amorphous Al2O3 with 7.2 OH per nm², surface Al atom (bonded to 4 O, and to Si of the adsorbate; 1.4 Å below the adsorbate-free surface's top heavy atom) beside reacted SiH2 (turned into H3OSi (with OH from the slab, on Al)), coverage 0.90 per nm² by r2SCAN on r2SCAN+rVV10 geometries (remark: one small patch, and a learned potential made the glass; the surface is metastable, as it has a lower form; other products may be lower) => ground-state QTAIM charge of Al 2.36 e, Bader charge on core-ionised Al, counting the hole's positive charge 2.01 e
AlN(0001) with NH2 (θ = 3/4) and NH3 (θ = 1/4) coadsorbed on separate top-layer Al atoms, Al atom (bonded to O and 2 C, and to N of the surface) of intact adsorbed AlMe2(OiPr), 1.00 nm⁻² coverage by r2SCAN on r2SCAN+rVV10 geometries (remark: the slab has an unscreened polarization field) => ground-state QTAIM charge of Al 2.36 e, Bader charge on core-ionised Al, counting the hole's positive charge 2.54 e, Bader electrons gained by the adsorbate upon core-hole creation (overestimates the charge transfer) 0.21
clean RuAl(110) surface, Al atom (bonded to 2 C and Cl, and to 2 Ru and Al of the surface) of intact adsorbed AlMe2Cl, 1.00 nm⁻² coverage by r2SCAN on r2SCAN+rVV10 geometries (remark: at best metastable, as a reacted form is lower) => ground-state QTAIM charge of Al 2.15 e, Bader charge on core-ionised Al, counting the hole's positive charge 1.51 e, Bader electrons gained by the adsorbate upon core-hole creation (overestimates the charge transfer) 1.30
TiN(001)/a-Al2O3/TiN(001) stack with 5.2 extra O atoms per nm², Al atom (bonded to 5 O at 1.75 to 1.99 Å; 4.0 Å into the amorphous Al2O3 from the electrode's outer plane) in a stack by r²SCAN (remark: one small model of the interface; the stack has a lower, rebuilt form) => ground-state QTAIM charge of Al 2.60 e, increase in electron population on the core-hole atom from states within about 1 eV of the Fermi energy 0.00
clean NiAl(110) surface, surface Al atom (bonded to 6 Ni and 4 Al, and to N of the adsorbate; 0.1 Å above the adsorbate-free surface's top heavy atom) beside intact adsorbed NO, 1.08 nm⁻² coverage by r2SCAN on r2SCAN+rVV10 geometries => ground-state QTAIM charge of Al 1.74 e, Bader charge on core-ionised Al, counting the hole's positive charge 0.56 e
Al adatom on freestanding pristine 1H-WSe2 monolayer, biaxially stretched by 6%, at its landing site by r2SCAN+rVV10 => Al Bader charge 0.87 e, shortest Al–Se interatomic distance 2.72 angstrom, shortest Al–W interatomic distance 3.32 angstrom
amorphous Zn2SiO4 with one added Al atom, charge state +1, averaged over the lowest-energy site in each cell by r²SCAN (remark: a learned potential made the glass; charge or spin leaves the guest in some cells) => Al Bader charge 2.59 e, net spin moment 0 Bohr magnetons
adsorbate-free Cu (111) facet, Al atom (bonded to 3 Cl, and to 3 Cu of the surface) of intact adsorbed AlCl3, 1.14 nm⁻² coverage by r2SCAN on r2SCAN+rVV10 geometries => ground-state QTAIM charge of Al 2.22 e, Bader charge on core-ionised Al, counting the hole's positive charge 1.70 e, Bader electrons gained by the adsorbate upon core-hole creation (overestimates the charge transfer) 1.24